DFT results

Rb2SrPbBr6 (space group P21/c, #14), -1.2% axial strain in the [100] direction by LDA -> CBM effective mass 0.37 m_e
β-indium monoselenide, biaxial ε_∥ = -1.5%, (0001) plane by PBE+D3 -> V/N 30 Å3/atom